Calculated properties

[DFT (PBEsol)] tetragonal Si₅C₃ (I4̄2m), neutral native Si interstitial, C-rich limit, 32-atom supercell: defect formation energy = 4.63 eV
[HSE06 hybrid DFT] orthorhombic SrNi₂Si (Pmmn), neutral Ni vacancy defect, 32-atom supercell, elemental reference states (remark: doubtful: it includes the strain energy of another functional's geometry): defect formation energy = 1.25 eV
[BEEF-vdW] monoclinic Sc₂Pt₂Ga₃Al (Cm), neutral Sc antisite on the Pt site (next to 1 Al, 5 Ga and 3 Sc), 32-atom supercell, elemental reference states (remark: doubtful: it includes the strain energy of another functional's geometry): defect formation energy = 3.35 eV
[PET-OMat-S (machine-learned potential)] Ca3TlN (Pm-3m), neutral Ca vacancy, 40-atom cell, from the pure elements: defect formation energy = 2.50 eV
[r2SCAN+D3(BJ)-ATM] rhombohedral Cu₃TaS₃Te (R3m), neutral O interstitial defect, 32-atom supercell, elemental reference states (remark: doubtful: it includes the strain energy of another functional's geometry): defect formation energy = -0.79 eV
[HSE06 hybrid DFT] hexagonal Zr₃MnAl₃Si₂ (P6̄2m), neutral Zr antisite on the Si site, 27-atom supercell, elemental reference states (remark: doubtful: it includes the strain energy of another functional's geometry): defect formation energy = 4.74 eV
[MACE-MPA-0 (machine-learned potential)] Ca3Al4Sn2 (P31m), neutral Al vacancy (9-fold site), 54-atom cell, from the pure elements: defect formation energy = 0.42 eV
[HSE06 hybrid DFT] orthorhombic CdZn₃S₃Se (Amm2), neutral S vacancy defect (next to 1 Cd and 3 Zn), 32-atom supercell, elemental reference states (remark: doubtful: it includes the strain energy of another functional's geometry): defect formation energy = 2.89 eV